DFT results

non-crystalline SiO2 carrying 4.1 OH per nm² of surface, N atom (in C8H18N2W; bonded to C and W; one of 2 alike) of the adsorbed product of the step O-H* + O-W(NtBu)2(NMe2)* → (O)2W(NtBu)2* + HNMe2 (earlier: W(NtBu)2(NMe2)2 binds at O-H and loses NMe2 as HNMe2), surface coverage 0.69 nm⁻² by HSE06 ΔSCF on r2SCAN+rVV10 geometries (remark: its lab check passed, but had no case like this; one small patch, and a learned potential made the glass; the surface is metastable, as it has a lower form; the product may have lower forms) => N 1s XPS binding energy referred to the vacuum level of the surface before adsorption and calibrated to a single measured peak 403.03 eV
(0001) surface of β-Si3N4 with NH2 and NH coverages of 6.0 and 6.0 nm⁻², N atom (in AlCl2H5HfN3; bonded to H, Al and Hf; donating an H bond to N) of the adsorbed product of the step Hf-N-H* + AlCl3 → Hf-N-AlCl2* + HCl (earlier: HfCl4 binds at N-H and loses Cl as HCl, then NH3 replaces the grafted group's Cl with NH2, releasing HCl (three times)), surface coverage 0.67 nm⁻² by HSE06 ΔSCF on r2SCAN+rVV10 geometries (remark: its lab check passed, but had no case like this; the product may have lower forms) => N 1s XPS binding energy referred to the vacuum level of the surface before adsorption and calibrated to a single measured peak 399.65 eV, N 1s relative binding energy (substrate line set to zero) -0.79 eV
adsorbate-free Cu(111), N atom (in NO; bonded to O, and to 3 Cu of the surface) of reacted FNO (split into F (on Cu) and NO (on Cu)), surface coverage 1.14 nm⁻² by r2SCAN ΔSCF on r2SCAN+rVV10 geometries (remark: its lab check passed, but had no case like this; other products may be lower) => nitrogen 1s electron binding energy below the Fermi level after calibration against a single experimental peak 399.33 eV
adsorbate-free Ir(111), N atom (in H3N2; bonded to 2 H and N, and to Ir of the surface) of the adsorbed product of the step N2H4 → NHNH2* + H* (N2H4 dissociates at a bond to H), surface coverage 0.98 nm⁻² by r2SCAN ΔSCF on r2SCAN+rVV10 geometries (remark: the product may have lower forms) => nitrogen 1s electron binding energy below the Fermi level after calibration against a single experimental peak 400.76 eV
hydroxylated m-HfO2(-111) with terminal and bridging OH coverages of 2.3 and 2.3 nm⁻², N atom (in C8H25N4Sn; bonded to H, 2 C and Sn; donating an H bond to O) of reacted Sn(NMe2)4 (turned into C8H25N4Sn (with H from the slab, on Hf and O)), surface coverage 0.76 nm⁻² by r2SCAN ΔSCF on r2SCAN+rVV10 geometries (remark: its lab check passed, but had no case like this; other products may be lower) => N 1s XPS binding energy referred to the vacuum level of the surface before adsorption and calibrated to a single measured peak 404.77 eV
gaseous imidazole, N atom (bonded to 2 C), free molecule by PBEsol ΔSCF on r2SCAN+rVV10 geometries => N 1s photoelectron peak position on a vacuum-referenced binding-energy scale calibrated with one experimental line 404.44 eV, N 1s CLS relative to N coordinated to 3 H in an isolated NH3 molecule -1.08 eV
adsorbate-free Ru(0001), N atom (in C6H18N3Sn; bonded to 2 C and Sn) of reacted Sn(NMe2)4 (split into C6H18N3Sn (on Ru) and C2H6N (on Ru)), surface coverage 0.99 nm⁻² by r2SCAN ΔSCF on r2SCAN+rVV10 geometries (remark: its lab check passed, but had no case like this; other products may be lower; the hole is probably overscreened in this small cell; a charge-transfer final state, so the main line may lie higher) => nitrogen 1s electron binding energy below the Fermi level after calibration against a single experimental peak 398.02 eV
NH2- and H-passivated Si(100)-2×1 (one of each per dimer, NH2 lining one side of the row and H the other), surface N atom (bonded to H and Si, and to Hf of the adsorbate; level with the adsorbate-free surface's top heavy atom) beside the adsorbed product of the step N-H* + HfCl4 → N-HfCl3* + HCl, surface coverage 0.85 nm⁻² by PBEsol ΔSCF on r2SCAN+rVV10 geometries (remark: its lab check passed, but had no case like this; the product may have lower forms) => N 1s XPS binding energy referred to the vacuum level of the surface before adsorption and calibrated to a single measured peak 401.34 eV
a-ZrO2 between two TiN(001) contacts (5.2 extra O/nm²), N atom (bonded to 6 Ti at 2.10 to 2.12 Å; 4.3 Å into the electrode from the electrode's outer plane) in a stack by PBEsol ΔSCF on r2SCAN geometries (remark: atoms' shifts narrowly missed their lab check; one small model of the interface) => N 1s CEBE (zero at EF, scale calibrated to one measured line) 397.49 eV, ΔBE (N 1s, vs. electrode-interior mean) 0.00 eV, ΔEB(N 1s, initial state) relative to the electrode interior mean 0.00 eV, total minus initial-state N 1s core-level shift, both referenced to the mean line inside the electrode 0.00 eV
adsorbate-free Co(0001), N atom (in H5NSi3; bonded to 3 Si, and to Co of the surface) of reacted trisilylamine (split into H8NSi3 (on Co) and H (on Co)), surface coverage 1.19 nm⁻² by PBEsol ΔSCF on r2SCAN+rVV10 geometries (remark: its lab check passed, but had no case like this; other products may be lower) => nitrogen 1s electron binding energy below the Fermi level after calibration against a single experimental peak 397.39 eV
bare monoclinic ZrO2(-111), N atom (bonded to 2 C and Si, and to Zr of the surface; one of 2 alike) of intact adsorbed SiMe2(NMe2)2, coverage 0.75 per nm² by PBEsol ΔSCF on r2SCAN+rVV10 geometries (remark: its lab check passed, but had no case like this) => N 1s XPS binding energy referred to the vacuum level of the surface before adsorption and calibrated to a single measured peak 404.60 eV
GaN(0001), with NH2 on three in four of the top Ga atoms and NH3 on the rest, surface N atom (bonded to 3 H and Ga; donating 3 H bonds to N; level with the surface's top heavy atom; one of 3 alike) by PBEsol ΔSCF on r2SCAN+rVV10 geometries (remark: its lab check passed, but had no case like this; the slab has an unscreened polarization field) => N 1s photoelectron peak position on a vacuum-referenced binding-energy scale calibrated with one experimental line 403.66 eV